Simulation summary

Crystal, System, Method, Work function [eV]
Sc₂TaNbGe₂, "film, in (001) orientation,, thickness: approx. 15 Å", HSE06 hybrid DFT, 2.52